{"formula": "HfTaTe2Se2", "sg": "P2/m", "xc": "r2SCAN+D3(BJ)", "N(E) within ~0.4 eV of EF [states/eV per atom]": 0.405}